Computed values

When the reactant complex of the gas-phase abstraction Co(tmeda)Cl2 + NH2 → Co(CH3N(CH3)CH2CHN(CH3)CH3)Cl2 + NH3 (triplet; tmeda: tetramethylethylenediamine) is calculated with ωB97X-D3(BJ) (remark: spin-contaminated), the C-H distance (bond that the reaction breaks) is 1.10 Å, the C-H Mayer bond order (bond that the reaction breaks) is 0.91, the N-H distance (bond that the reaction forms) is 2.76 Å and the N-H Mayer bond order (bond that the reaction forms) is 0.00.
We ran transition-state theory on r2SCAN+rVV10 with PBEsol's prefactor on a single zirconium atom on the (0001) face of hafnium (remark: this method missed its lab check on barriers; the slab's magnetism may be an artefact; only a scale, as the barrier is under 3 kT) and found that its rate per path of hopping in the easiest direction (25 °C) is 5.6e+11 s⁻¹, its rate per path of hopping in the easiest direction (100 °C) is 6.8e+11 s⁻¹, its rate per path of hopping in the easiest direction (250 °C) is 8.4e+11 s⁻¹ and its rate per path of hopping in the easiest direction (400 °C) is 9.4e+11 s⁻¹.
We ran r2SCAN with HSE06 band edges on a Se_O center in tetragonal perovskite PTO (Wyckoff position 1b, coordinated by 1 Ti at an average distance of 1.76 Å, chemical potentials referenced to the elemental phases (Δμi = 0)) (remark: not checked against measurements) and found that its formation energy with Fermi level in mid gap is 4.03 eV and its most stable charge with Fermi level in mid gap is 0.00 e.
We ran TASK on r2SCAN geometries on Cl-doped wurtzite CdSe (P6₃mc) with 6.25% of the Se sites replaced by Cl (1.1×10²¹ cm⁻³) (periodically repeated neutral impurity, at the pure host's r2SCAN+rVV10 lattice constants, SOC not included) (remark: the same calculation in HSE06 missed its lab check) and found that its optical effective mass along c (undoped host with as many electrons in rigid bands) is 0.441 m_e and its optical effective mass perpendicular to c (undoped host with as many electrons in rigid bands) is 0.492 m_e.